First-principles data

| Compound | Symmetry | Case | Theory | Remark | Result |
|---|---|---|---|---|---|
| HfZrO4 | Pc | Sc on Hf's site, net spin 2 μB at charge +1 and 1 μB at charge 0 | hybrid DFT (HSE06) | the same atoms are lower as another defect; the host also self-traps holes; from an extrapolated curve; such barriers missed their lab check, and real ones can be far lower | classical barrier for hole capture at charge state 0 (configuration-coordinate diagram) 0.08 eV; ΔEb for h⁺ capture (Marcus), initial charge state 0 0.09 eV |
| a Ge dangling bond (backed by three Ge) with N in place of the Ge near the interface of GeO2 on Ge(001) | - | 1.5 Å into the Ge from interface 2 | TASK | one site in one model; shallow levels aren't counted | q(EF = E_VBM), Ge 0.00 e; stable charge state at the Ge CBM -1 e |
| reaction TaCp2N* → TaCpN* + (Cp)* on N-terminated ε-TaN(10-11) | - | - | harmonic transition-state theory on optB88-vdW//rev-vdW-DF2 | the same calculation in rev-vdW-DF2 missed its lab check on barriers | log₁₀(k_−1/s⁻¹), reverse step, per site with θ = 1 for each reacting adsorbate, T = 300 °C 4.8 |
| aminated monoclinic HfO2(001) with 3.8 × 10¹⁴ cm⁻² bridging NH2 and 3.8 × 10¹⁴ cm⁻² bridging OH | - | surface Hf atom (bonded to 5 O and N, and to Cl of the adsorbate; 1.2 Å below the adsorbate-free surface's top heavy atom) beside reacted HCl (split into Cl (on Hf) and H (on O)), at a coverage of 0.95/nm² | HSE06 ΔSCF on r2SCAN+rVV10 geometries | its lab check passed, but had no case like this; the surface is metastable, as it has a lower form; its calibration, in a metal, may not carry over; other products may be lower; less sure for a transition metal in a compound | binding energy Eb of the hafnium 4f7/2 level with respect to the vacuum level of the surface without adsorbates (calibrated to one measured line) 20.97 eV |
| twofold-coordinated N with a dangling bond (bonded to two Si) near the Si3N4/Si(001) interface | - | 1.6 Å into the amorphous Si3N4 from interface 2, total charge -1, reaction: N-H → bare N + H in a nearby bond | HISS | one path at one site in one model; the bonds that change differ from those named; the products have a lower arrangement; not checked against measurements | reverse reaction barrier 0.37 eV |
| Hf at the fcc Cu Σ9 (221)[1-10] symmetric tilt GB | - | one segregated atom for every 0.77 nm² of boundary | DFT-PBEsol | the same calculation in r2SCAN missed its lab check | E_seg,min (from a bulk Cu substitutional site, negative if bound) -0.60 eV |
| As solute atom at the [0001]-tilt Σ7 (21-30) symmetric GB in hexagonal close-packed Ru | - | Ru substitutional site, 2.3 Å off the boundary plane, 1 solute/0.61 nm² | DFT (r2SCAN) | this method missed its lab check | energy change on moving the solute from a substitutional site in bulk Ru to the segregation site -0.91 eV |
| (010)-oriented β-Ga2O3 with a hydroxylated surface (terminal OH: 5.8 × 10¹⁴ cm⁻², bridging OH: 5.8 × 10¹⁴ cm⁻²) | - | C atom (in CH3Ga; bonded to 3 H and Ga) of the adsorbed product of the step O-H* + O-GaMe2* → (O)2GaMe* + CH4 (earlier: GaMe3 binds at O-H and loses Me as CH4), at a coverage of 0.73/nm² | PBEsol ΔSCF on r2SCAN+rVV10 geometries | its lab check passed, but had no case like this; the product may have lower forms | binding energy Eb of the carbon 1s level with respect to the vacuum level of the surface without adsorbates (calibrated to one measured line) 288.57 eV |
| orthorhombic (Pca2_1) ZrO2(001) ferroelectric capacitor with Cr(110) electrodes at zero bias | - | 8 metal-cation planes, bcc Cr coherently strained to the film, abrupt and single-domain, polarization relative to the cubic fluorite phase, counting from the interface the polarization points away from | r2SCAN+rVV10 | not checked against measurements | polar cation–anion off-centring along the film normal in cation layer 2 0.26 Å; polar cation–anion off-centring along the film normal in cation layer 3 0.27 Å; polar cation–anion off-centring along the film normal in cation layer 4 0.28 Å; polar cation–anion off-centring along the film normal in cation layer 5 0.28 Å; polar cation–anion off-centring along the film normal in cation layer 6 0.28 Å; polar cation–anion off-centring along the film normal in cation layer 7 0.28 Å |
| S segregated to the coincidence interface between W(001) and TiN(001) | - | most stable interstitial site, one solute atom per 0.80 nm², matched at 8:9 surface cells, rotated by 45°, TiN strained by -0.2% and -0.2% | DFT (r2SCAN) | not checked against measurements; an idealized interface, with no sites tried inside the TiN | energy change on moving the solute from a substitutional site in bulk W to the segregation site -3.82 eV |
| pristine GaP(110) surface | - | etch step *PH + HF(g) → F (on 1 Ga) + *PH-H (HF splitting its H-F bond; once the site has reacted with 1 HF), simulation cell with a 1.25 nm² cross-section parallel to the surface | HSE06-D3(BJ)//r2SCAN+rVV10 | not checked against measurements | initial-state adsorption energy E_ads (negative values indicate binding) -0.95 eV; ΔE_rxn (separated reactants → product) 0.16 eV |
| 4H-SiC | P63mc | Ga on Si's site next to interstitial H, 4H polytype, charge -1, spin 1/2, on the quasi-cubic site of Si, about Cs symmetry, nucleus: Si with 4 C at 1.89 to 1.91 Å and 1 H at 2.00 Å, 2.0 Å from the atom with the most spin | r2SCAN on HSE06 geometries | this charge is never the stable one; the isotropic part lacks core polarization | ²⁹Si isotropic hyperfine coupling constant -33.8 MHz; b(²⁹Si) (A∥ = a + 2b) 0.87 MHz |
| tetragonal SrTiO3 | I4/mcm | Re on Ti's site, charge +2, spin 1/2, about C1 symmetry, nucleus: O with 1 Re at 1.91 Å, 1 Ti at 2.09 Å and 2 Sr at 2.73 Å, 1.91 Å from the atom with the most spin, mean of 2 alike | hybrid DFT (HSE06) | some of the distortion may be the host's own | net p-electron spin within the atom's projector augmented-wave sphere 0.054 electrons |
| a-InGaZnO (In:Ga:Zn = 1:3:2) | - | hydroxyl's H at interstitial H (charge -1; with two electrons trapped on metals) | LAK on r2SCAN geometries | such values missed their lab check, which had only other elements; a learned potential made the glass; some sites may ionize in a larger cell; some sites include a lasting rearrangement of the glass; most sites are probably less stable than at charge +1 | ²H nuclear quadrupole coupling constant C_Q (mean absolute value, 33 sites) 0.249 MHz; lowest absolute value of C_Q(²H) across 33 sites 0.099 MHz; upper end of the range of ²H C_Q magnitudes at 33 sites 0.302 MHz; SD (1σ) of abs(C_Q) for ²H over 33 sites 0.049 MHz; mean abs(C_Q) for ²H over the 8 sites whose O is coordinated to 1 Ga + 1 Zn 0.269 MHz; size of the quadrupole coupling C_Q of ²H (mean over the 7 sites where its O is bonded to 1 In, 1 Ga and 1 Zn) 0.239 MHz |
| gallium dangling bond back-bonded to three nitrogen atoms near the interface of Si3N4 on polar Al0.25Ga0.75N faces | - | 0.6 Å into the Al0.25Ga0.75N from interface 1, the metal face, (0001), of Al0.25Ga0.75N against Si3N4, total charge 0, reaction: Ga• + H2 → Ga-H + H | DFT (r2SCAN) | one path at one site in one model; an end point may not be fully relaxed; not checked against measurements | ΔE of reaction, isolated reactants to isolated products 1.13 eV |
| a-InGaZnO (In:Ga:Zn = 4:1:1) | - | In atom (with a share of the trapped electrons; neighbours O at 2.06, 2.15 and 2.15 Å; nearest metal In at 2.74 Å; 4.9 Å from the defect) at interstitial H (charge -1; as a hydroxyl; nearest metals Zn at 2.5 Å, In at 2.5 Å, In at 2.7 Å, In at 2.8 Å and In at 3.0 Å) | HSE06 ΔSCF on r2SCAN geometries | not checked against measurements; a learned potential made the glass; metals trap two of the electrons, and in HSE06 such forms are almost never as stable as charge +1; includes a lasting rearrangement of the glass; without the cell's charged background, about 0.2 eV higher per unit of positive charge | In 3d XPS binding energy shift vs. the mean over In atoms in the defect-free film -0.03 eV |
| bare (110)-oriented tantalum surface | - | C atom (in C14H17Ru; bonded to 2 H and 2 C; one of 2 alike) of reacted Ru(EtCp)2 (split into C14H17Ru (on Ta) and H (on Ta)), at a coverage of 0.81/nm² | r2SCAN ΔSCF on r2SCAN+rVV10 geometries | not checked against measurements; other products may be lower; a charge-transfer final state, so the main line may lie higher | core-level C 1s binding-energy shift (relative to C bonded to 2 H and 2 C in gaseous Ru(EtCp)2, after adding the adsorbate-free surface's work function) -0.28 eV; final-state (screening) part of the C 1s shift (relative to C bonded to 2 H and 2 C in gaseous Ru(EtCp)2, after adding the adsorbate-free surface's work function) -1.79 eV |
| P on Si's site with added H near the interface of nitrided SiO2 on the polar faces of 4H-SiC | - | nitrided SiO2/4H-SiC interface 1 (Si face, (0001)), 5.8 Å into the 4H-SiC | hybrid DFT (HSE06) | one site in one model; the passivant doesn't stay bonded at the defect; not checked against measurements | binding energy (positive if bound) relative to interstitial H 4.9 Å into the 4H-SiC, Fermi level at the VBM of 4H-SiC -0.36 eV |
| fluorinated bixbyite Y2O3(111) with a bridging fluorine density of 3.1 × 10¹⁴ cm⁻² | - | F atom (in C5HF6O2; bonded to C; 3.2 Å above the adsorbate-free surface's top heavy atom; one of 3 alike) of reacted hexafluoroacetylacetone (enol) (split into C5HF6O2 (on Y) and H (on O)), at a coverage of 0.52/nm² | r2SCAN ΔSCF on r2SCAN+rVV10 geometries | not checked against measurements; other products may be lower | ΔEB(F 1s) vs. F bonded to C in gas-phase Hhfac, mean of 3 alike atoms -1.22 eV; initial-state part of the F 1s shift (relative to F bonded to C in gaseous Hhfac, a mean over 3 such atoms) -0.40 eV; final-state (screening) part of the F 1s shift (relative to F bonded to C in gaseous Hhfac, a mean over 3 such atoms) -0.82 eV |
| amorphous In-Ga oxide (In:Ga = 1:1) | - | O atom (bonded to 2 In and 2 Ga; 3.03 Å from the defect) at an O vacancy (charge +2; the missing O was bonded to 3 Ga; nearest metals Ga at 2.2 Å, Ga at 2.2 Å, Ga at 2.8 Å, Ga at 2.9 Å and Ga at 3.5 Å) | LAK on r2SCAN geometries | such values missed their lab check; a learned potential made the glass | ¹⁷O quadrupolar coupling constant C_Q 3.15 MHz |
| SiO2(0001) (α-quartz, bare, siloxane termination) | - | reaction NH3 → NH2* + H* (dissociative adsorption), calculated in a cell of 1.44 square nanometers | HSE06-D3(BJ)//r2SCAN+rVV10 | r2SCAN+rVV10 missed its lab check on barriers; another bond may react more easily; may be largely strain; the saddle may be that of another motion | activation energy from the adsorbed state 2.28 eV; E(TS) − E(separated reactants) 2.10 eV; activation barrier for the reverse reaction 0.38 eV; maximum cumulative rise in energy from any state to a later one on the reaction profile, net of any dips 2.28 eV |
| gas-phase formation of HfH3F and BH2F from HfH2F2 and BH3 via ligand exchange | - | - | r2SCAN-D4//ωB97X-D3(BJ) | not checked against measurements | reaction enthalpy ΔHr (298 K) 97.7 kJ/mol |
| alpha-aluminium oxide | - | interstitial C (C_i) diffusion, path: the lowest for long-range travel, charge +4 | hybrid DFT (HSE06) | depends on the cell's size; not checked against measurements | Em 3.72 eV |
| adsorbate-free Si(001)-(2x1) | - | band of the antisymmetric deformation of CH3 bonded to Si (2 modes per cell) at the reacting site after the step SiH3CH3(g) → SiH2CH3* + H* (at neighbouring atoms of two dimers in one row (bare Ge and bare Ge)), cell covering 2.4 square nanometres | DFT-PBEsol | not checked against measurements; the product may have lower forms | IR intensity per cell with the field normal to the surface 0.1 km/mol |
| reaction MoH2Cp2* → MoH2(Cp)* + (Cp)* on Mo(111) | - | - | harmonic transition-state theory on rev-vdW-DF2 | this method missed its lab check on barriers; the barrier may be far too high, as the path may not begin at the reactant's lowest pose; it probably has a faster way to split; no saddle, as the path falls straight to the products | log₁₀(k_−1/s⁻¹), reverse step, per site with θ = 1 for each reacting adsorbate, T = 300 °C -2.7; log10 of the reaction probability per incident gas molecule at 300 °C 0.0 |
| solid Ir(thd)3 | - | ordered C2/c representation of a disordered molecular crystal, 4-formula-unit primitive cell, hypothetically packed as in the analogous Sc compound | rev-vdW-DF2 | this method missed its lab check on differences between like compounds; this functional's sublimation energies depend on the pseudopotentials | magnitude of the static lattice energy (vibrations neglected) 144.0 kJ/mol; sublimation enthalpy at 298 K, estimated as the static lattice energy magnitude minus 2RT 139.0 kJ/mol; intermolecular cohesive energy (molecules fixed in their crystal conformation) 162.0 kJ/mol; energy change on relaxing an isolated molecule from its crystal geometry -18.0 kJ/mol |
| amorphous oxide of In and Zn in the atomic ratio 1:2 | - | Zn atom (bonded to 4 O at 1.94 to 2.15 Å), pristine structure from quench run 4 | r2SCAN with semicore states | such values missed their lab check; a learned potential made the glass | ⁶⁷Zn quadrupole coupling C_Q (eQV_zz/h) -26.5 MHz |
| rutile stannic oxide | - | Fe incorporated on the Sn sublattice, defect conc. 1E20/cm3, q = -1, 5 unpaired e⁻, directional avg., excl. free-carrier scattering | HSE06 (partly with r2SCAN force constants) + T-matrix and Boltzmann transport | the same calculation in r2SCAN missed its lab check on dopants that give free carriers; the defect's scattering is probably a little low; leaves out scattering by the defect's spin or reorientation | κ_lat(200 K) 71.2 W/m-K; κ_lat(400 K) 31.6 W/m-K; κ_lat(600 K) 20.2 W/m-K |
| boron nitride | F-43m | O incorporated on the N sublattice complexed with C incorporated on the B sublattice, charge -1, spin 1/2, about Cs symmetry, nucleus: N with 4 B at 1.54 to 1.59 Å, 2.42 Å from the atom with the most spin | r2SCAN on HSE06 geometries | in a test radical the isotropic part was over 25% off the all-electron value | isotropic hyperfine parameter A_iso of ¹⁴N 6.22 MHz; ¹⁴N anisotropic hyperfine constant b (A∥ = a + 2b) 0.89 MHz |
| gaseous GaCpMe2 | - | name: (cyclopentadienyl)dimethylgallium | B2GP-PLYP-D3(BJ)//ωB97X-D3(BJ) | not checked against measurements | adiabatic electron affinity EA_ad 0.11 eV; anion VDE 1.14 eV |
| a-InGaZnO (In:Ga:Zn = 1:3:6) | - | O atom (bonded to 1 Ga and 3 Zn; 2.96 Å from the defect) at an O vacancy with one H 3.6 Å away (charge -1; as H on metal; the missing O was bonded to 4 Zn; the metals nearest to the vacant site are Zn at 1.6 Å, In at 1.6 Å, Zn at 1.9 Å, Zn at 3.3 Å and Zn at 3.5 Å) | DFT (r2SCAN) | not checked against measurements; a learned potential made the glass; metals trap two of the electrons, and in HSE06 such forms are almost never as stable as charge +1; without the cell's charged background, about 0.2 eV higher per unit of positive charge; with the core hole its sign may differ | O 1s binding energy shift in the initial-state approximation, relative to the O mean in the pristine film 0.42 eV; defect-induced initial-state shift in the O 1s binding energy of the same atom 0.05 eV |
| amorphous In2O3 | - | O atom (bonded to 3 In; to 4 In without the defect; 1.56 Å from the defect) at interstitial H (charge -1; as a hydroxyl; nearest metals In at 2.5 Å, In at 2.6 Å, In at 2.8 Å, In at 2.9 Å and In at 3.3 Å) | DFT (r2SCAN) | such values missed their lab check; a learned potential made the glass; it may ionize in a larger cell; metals trap two of the electrons, and in HSE06 such forms are almost never as stable as charge +1 | ¹⁷O quadrupolar coupling constant C_Q 2.16 MHz; EFG tensor asymmetry 0.43 |